DFT results

gallium(III) nitride (GaN), defect pair of a N vacancy defect and a Fe-for-Ga substitution, q = +3, S = 5/2, approximately C_3v symmetry
functional: HSE06
net spin on all the Fe atoms: 4.08 electrons
net spin on all the Ga atoms: 0.10 electrons
net spin on all the N atoms: 0.82 electrons

bixbyite In2O3 [Ia-3], Fe on In's site, charge 0, spin 5/2, on the In site with 6 O at a mean 2.19 Å, about C2 symmetry
functional: r2SCAN on HSE06 geometries
net spin on all the Fe atoms: 4.20 electrons
net spin on all the In atoms: 0.03 electrons
net spin on all the O atoms: 0.77 electrons

β-silicon nitride, interstitial Fe atom, charge state 0, total spin 1, approximate point group S6
functional: HSE06
net spin on all the Fe atoms: 2.27 electrons
net spin on all the N atoms: -0.12 electrons
net spin on all the Si atoms: -0.15 electrons